First-principles data

bromine-doped 2H-WSe2 (P63/mmc) at a doping concentration of 2.0×10²¹ cm⁻³ (6.25% of Se sites), bulk layered material, ordered neutral dopants, lattice constants fixed at pristine r2SCAN+rVV10 values, SOC neglected by LAK on r²SCAN+rVV10 geometries (remark: the same calculation in HSE06 missed its lab check; the band is ill-defined at some k-points; the mass is rough, as the band is strongly mixed; the sampled k-points may miss some valleys) -> electron optical mass 0.709 m₀, ω_p (unscreened) 1.98 eV
Ge-substituted ZnO (P63mc, Zn-site dopant fraction 2.78%, dopant concentration 1.2×10²¹ cm⁻³), periodically repeated neutral impurity with 3m point symmetry, at the pure host's r2SCAN lattice constants, SOC not included by HSE06 on r²SCAN geometries (remark: this method missed its lab check; another form is close in energy, and other methods may prefer it) -> electron optical mass 0.515 m₀, ω_p (unscreened) 2.51 eV
cubic BN (F-43m) with S/(S+N) = 6.25% (5.3×10²¹ cm⁻³), neutral dopants in a periodic supercell, undoped r2SCAN lattice parameters, without SOC by HSE06 on r²SCAN geometries (remark: this method missed its lab check) -> electron optical mass 0.478 m₀, ω_p (unscreened) 3.92 eV
Br-substituted CdTe (F-43m, 3.12% Br occupancy on the Te site, 4.5×10²⁰ cm⁻³), regular array of uncharged dopant atoms, r2SCAN+rVV10-optimized cell of the undoped host, spin-orbit effects omitted by TASK on r²SCAN geometries (remark: the same calculation in HSE06 missed its lab check; the sampled k-points may miss some valleys) -> electron optical mass 0.402 m₀, ω_p (unscreened) 1.24 eV
MgZnO2 (Pmc21) with 12.5% of the Mg sites occupied by Ce (2.6×10²¹ cm⁻³), atomically ordered alloy, neutral dopants on a regular lattice, r2SCAN cell of the dopant-free crystal, SOC off by HSE06 on r²SCAN geometries (remark: this method missed its lab check) -> electron optical mass 0.584 m₀, ω_p (unscreened) 2.50 eV